Compound  Case  Theory  Remark  Total energy of the two-hydroxyl configuration minus that of the molecular configuration [eV]
H2O impurity (one molecule, intact or as two OH) in amorphous 5:1:3 In-Ga-Zn oxide  at a site beside a void where it rests at charge 0 as two hydroxyls, with O bonded to Zn at 2.03 Å, In at 2.22 Å, In at 2.31 Å, and O bonded to In at 2.13 Å, In at 2.16 Å, In at 2.43 Å  DFT-HSE06  a learned potential made the glass; not checked against measurements, and a related check on crystals missed; one site in one model  -1.50
H2O impurity (one molecule, intact or as two OH) in amorphous 1:1:2 In-Ga-Zn oxide  at a site beside a void where it rests at charge 0 as two hydroxyls, with O bonded to Zn at 1.94 Å, Zn at 2.00 Å, In at 2.35 Å, and O bonded to Zn at 2.05 Å, In at 2.21 Å  DFT-HSE06  a learned potential made the glass; not checked against measurements, and a related check on crystals missed; one site in one model; includes a lasting rearrangement of the glass  -0.97
H2O impurity (one molecule, intact or as two OH) in amorphous 2:1:2 In-Ga-Zn oxide  at a site beside a void where it rests at charge 0 as two hydroxyls, with O bonded to In at 2.11 Å, In at 2.22 Å, and O bonded to Ga at 1.85 Å, In at 2.16 Å  DFT-HSE06  a learned potential made the glass; not checked against measurements, and a related check on crystals missed; one site in one model  -0.33
one added water molecule (whole or as two hydroxyls) in amorphous In-Ga-Zn oxide (In:Ga:Zn = 4:1:1)  at a site beside a void where it rests at charge 0 as two hydroxyls, with O bonded to In at 2.06 Å, In at 2.18 Å, and O bonded to Zn at 1.98 Å, In at 2.10 Å  DD-PBE0  a learned potential made the glass; not checked against measurements, and a related check on crystals missed; one site in one model; includes a lasting rearrangement of the glass  -1.25